DFT results

1. trigonal GaAl<sub>5</sub>N<sub>6</sub>(10-10) surface (P31m), 9.4 Å thick film: DFT-PBEsol VBM depth below vacuum 5.9 eV
2. rhombohedral gallium monotelluride (R3m), free-standing 2D crystal, 4-layer stack: SCAN (remark: doubtful) VBM depth below vacuum 4.8 eV [experiment: GaTe (C2/m): ionisation energy 4.95 eV]
3. trigonal Sn<sub>2</sub>GeSeTe<sub>2</sub>(11-20) surface (P3m1), 6.5 Å thick film: HSE06@PBE VBM depth below vacuum 4.9 eV
4. orthorhombic Ga<sub>3</sub>PAsSb(100) surface (Imm2), 10.1 Å thick film: DFT-PBE VBM depth below vacuum 4.7 eV
5. tetragonal calcium wolframate(001) surface, 11.5 Å thick film: HSE06@PBE VBM depth below vacuum 8.8 eV
6. rhombohedral sodium metaniobate(11-20) surface (R3c), 5.4 Å thick film: DFT (LDA) VBM depth below vacuum 5.9 eV
7. InBP2 (R3m), (11-20) surface, 7.4 Å film: rev-vdW-DF2 VBM depth below vacuum 5.2 eV
8. trigonal platinum disulphide (P-3m1), free-standing 2D crystal, 2-layer stack: DFT-PBEsol VBM depth below vacuum 5.5 eV
9. trigonal CdZn<sub>2</sub>Te<sub>3</sub>(11-20) surface (P3m1), 8.7 Å thick film: DFT (LDA) VBM depth below vacuum 5.4 eV
10. monoclinic ordered Ga<sub>0.2</sub>Al<sub>0.8</sub>As(010) surface (Cm), 4.0 Å thick film: HSE06@PBE VBM depth below vacuum 6.0 eV
11. BeHgZnTe3 (Cm), (010) surface, 4.3 Å film: DFT-r2SCAN VBM depth below vacuum 5.6 eV
12. monoclinic Al<sub>5</sub>InP<sub>6</sub>(010) surface (Cm), 17.6 Å thick film: DFT-HSE06 VBM depth below vacuum 6.1 eV
13. rhombohedral ordered AlP<sub>0.5</sub>Sb<sub>0.5</sub>(11-20) surface (R3m), 8.3 Å thick film: HSE06@PBE VBM depth below vacuum 5.4 eV
14. orthorhombic ordered Ga<sub>0.5</sub>Al<sub>0.5</sub>N(100) surface (Pmn2<sub>1</sub>), 4.8 Å thick film: revPBE+D3(BJ) VBM depth below vacuum 5.3 eV
15. CrSiTe3, sheet: DFT (LDA) VBM depth below vacuum 5.3 eV
16. scheelite-type zirconium orthogermanate(001) surface, 10.5 Å thick film: DFT-HSE06 VBM depth below vacuum 8.7 eV
17. CaC2-type barium dioxide(001) surface, 13.8 Å thick film: MS2 VBM depth below vacuum 4.6 eV
18. beta-carborundum(110) surface, H-passivated thin film, t = 4.6 Å: DFT-PBEsol VBM depth below vacuum 5.2 eV
19. tetragonal Ag<sub>2</sub>HgSiTe<sub>4</sub>(100) surface (I-42m), 12.4 Å thick film: DFT (LDA) VBM depth below vacuum 5.6 eV
20. tetragonal ZrOSe(100) surface (P4/nmm), 9.1 Å thick film: HSE06@PBE VBM depth below vacuum 5.7 eV
21. monoclinic hafnium(IV) oxide(001) surface (P2<sub>1</sub>/c), 7.9 Å thick film: DFT-PBE VBM depth below vacuum 7.1 eV
22. trigonal Cd<sub>2</sub>AsCl(11-20) surface (P3m1), 4.5 Å thick film: DFT-HSE06 VBM depth below vacuum 5.9 eV
23. tetragonal SiGe<sub>5</sub>(100) surface (I-4m2), H-passivated thin film, t = 8.0 Å: DFT-PBE VBM depth below vacuum 4.4 eV
24. In2Ga2As3Sb (R3m), (11-20) surface, 8.5 Å film: DFT-r2SCAN VBM depth below vacuum 5.1 eV